Computed values

Compound	Symmetry	System	Method	Remark	log10 of the vacancy concentration per host atom required to trap 50% of the Br at 100 °C	log10 of the vacancy concentration per host atom required to trap 50% of the Br at 400 °C	log10 of the vacancy concentration per host atom required to trap 50% of the Br at 800 °C
tantalum nitride (TaN)	P-62m, #189	Br bound to the Ta vacancy, lowest-energy Ta site	PBEsol on rescaled r2SCAN geometries	not checked against measurements; the small cell strains the interstitial, raising its energy; includes the vacancy's move to another kind of site	-71.8	-40.0	-25.3
rhodium aluminide (RhAl)	Pm-3m, #221	Br bound to the Rh vacancy	r2SCAN+rVV10 on rescaled r2SCAN geometries	not checked against measurements; the small cell strains the interstitial, raising its energy	-73.6	-40.9	-25.7